We ran transition-state theory on HSE06-D3(BJ)//r2SCAN+rVV10 on (tert-butyl)(dimethylamino)dimethylsilane adsorbed on methylated a-SiO₂ slab modeling SiOCH, bearing 2.8 Si-CH₃ groups and 1.4 OH groups per nm² (1.45 nm² supercell, gas pressure 10 Pa) (remark: not checked against measurements; one patch of a glass that a learned potential made; the slab may have a lower form) and found that its log10 θ_mol,eq (fractional, non-reactive) at 250 °C is -7.0.

We ran transition-state theory on rev-vdW-DF2//r2SCAN+rVV10 on methoxytrimethylsilane adsorbed on bare Mo(110) surface (1.12 nm² supercell, gas pressure 10 Pa) (remark: this method missed its lab check on desorption) and found that its log10 θ_mol,eq (fractional, non-reactive) at 250 °C is -6.0.

We ran transition-state theory on r2SCAN+rVV10 on bis(cyclopentadienyl)dihydridomolybdenum adsorbed on a full inhibitor layer of acetic acid (bound by AcOH + OH* → C2H3O2* + H2O; 5.4 per nm²) on amorphous Al₂O₃ surface bearing 7.2 OH groups per nm² (1.11 nm² supercell, gas pressure 10 Pa) (remark: not checked against measurements; one patch of a glass that a learned potential made; the reference layer relaxed to a lower form; the slab has a lower form; with estimated vibrations) and found that its log10 θ_mol,eq (fractional, non-reactive) at 250 °C is -7.8.

We ran transition-state theory on r2SCAN+rVV10 on Mo(CO)6 adsorbed on a full inhibitor layer of trimethoxy(propyl)silane (bound by Si(nPr)(OMe)3 → SiC5H13O2* + CH2O* + ½ H2; 2.0 per nm²) on bare W(110) surface (1.48 nm² supercell, gas pressure 10 Pa) (remark: not checked against measurements; with estimated vibrations) and found that its log10 θ_mol,eq (fractional, non-reactive) at 250 °C is -7.2.

When (dimethylamino)trimethylsilane adsorbed on H/O/TiN(111) with a full O layer on the next-layer N sites and an H:O ratio of 1:3, H sitting on O (0.93 nm² supercell, gas pressure 10 Pa) is calculated with transition-state theory on rev-vdW-DF2//r2SCAN+rVV10 (remark: not checked against measurements), the log10 θ_mol,eq (fractional, non-reactive) at 250 °C is -3.8.

We ran transition-state theory on HSE06-D3(BJ)//r2SCAN+rVV10 on MoCl5 adsorbed on a full inhibitor layer of benzoic acid (bound by PhCOOH + NH2* → C7H5O2* + NH3; 4.3 per nm²) on amorphous Si3N4 with 4.3 NH2 and 4.3 NH per nm² (1.16 nm² cell, gas at 10 Pa) (remark: not checked against measurements; its electronic state is in doubt; one patch of a glass that a learned potential made; the slab has a lower form; with estimated vibrations) and found that its log10 θ_mol,eq (fractional, non-reactive) at 400 °C is -9.3.

We ran transition-state theory on optB88-vdW//r2SCAN+rVV10 on bis(ethylcyclopentadienyl)ruthenium adsorbed on a full inhibitor layer of N,N-dimethylaniline (bound by PhNMe2 → C8H10N* + ½ H2; 1.9 per nm²), less one molecule per cell, on bare Ru(0001) surface (1.57 nm² supercell, gas pressure 10 Pa) (remark: not checked against measurements; with estimated vibrations) and found that its log10 θ_mol,eq (fractional, non-reactive) at 250 °C is -4.4.

When tricarbonyl(trimethylenemethane)ruthenium adsorbed on a full inhibitor layer of methanesulfonic acid (bound by MeSO3H → CH3SO3* + ½ H2; 5.4 per nm²), less one molecule per cell, on bare Cu(111) surface (1.48 nm² supercell, gas pressure 10 Pa) is calculated with transition-state theory on rev-vdW-DF2//r2SCAN+rVV10 (remark: not checked against measurements; the reference layer relaxed to a lower form; with estimated vibrations), the log10 θ_mol,eq (fractional, non-reactive) at 250 °C is -10.2.

We ran transition-state theory on optB88-vdW//r2SCAN+rVV10 on H2 adsorbed on a full inhibitor layer of acetic acid (bound by AcOH + OH* → C2H3O2* + H2O; 6.7 per nm²) on amorphous HfO₂ surface bearing 6.7 OH groups per nm² (1.19 nm² supercell, gas pressure 10 Pa) (remark: r2SCAN+rVV10 missed its lab check on layers' densities and losses; one patch of a glass that a learned potential made) and found that its log10 θ_mol,eq (fractional, non-reactive) at 250 °C is -6.9.

We ran transition-state theory on optB88-vdW//r2SCAN+rVV10 on bis(acetylacetonato)dicarbonylruthenium adsorbed on native oxide of molybdenum, modeled as amorphous MoO₃ with 4.1 OH per nm² (1.46 nm² supercell, gas pressure 10 Pa) (remark: not checked against measurements; one patch of a glass that a learned potential made) and found that its log10 θ_mol,eq (fractional, non-reactive) at 250 °C is -3.5.